Computed values

PBEsol+DMFT gives rhombohedral Sc3RhS6 in R-3 a max. long-lived d moment (PM state) of 0.000 μB and a largest instantaneous d-shell moment m_inst of 1.170 μB.